According to DFT-PBEsol, monoclinic In$_{5}$AlGa$_{6}$As$_{3}$Sb$_{9}$ (#8) has a mixing energy relative to Ga$_{2}$Al$_{2}$AsSb$_{3}$ and Ga$_{2}$In$_{2}$AsSb$_{3}$ in the R3m structure of -1.863 meV/atom.